DFT results

compound	space group	system	theory	remark	result
YMgCu4	F-43m	r2SCAN structure	r²SCAN + SOC	-	⟨v_F⟩ 5.80 ×10⁵ m/s
a-HfO₂ (6.7 OH/nm²)	-	reaction O-H* + Hf(NMe2)4 → O-Hf(NMe2)3* + HNMe2 (Hf(NMe2)4 = tetrakis(dimethylamido)hafnium) at a full inhibitor layer of (dimethylamino)trimethylsilane (bound by SiMe3(NMe2) + H* → SiC3H9* + C2H7N; 2.5 per nm²), less one molecule per cell,, cell footprint 1.19 nm², gas pressure set to 10 Pa	transition-state theory on HSE06-D3(BJ)//r²SCAN+rVV10	not checked against measurements; from a constrained structure, not a true saddle; one patch of a glass that a learned potential made; with estimated vibrations	Arrhenius activation energy E_a with the adsorbed state as initial state, T = 250 °C 0.02 eV; log10 of the rate constant from the adsorbed state in s⁻¹ at 250 °C 9.7; base-10 logarithm of the reverse rate coefficient in s⁻¹ at 250 °C 12.9; log10 of the reactive sticking coefficient at 250 °C 0.0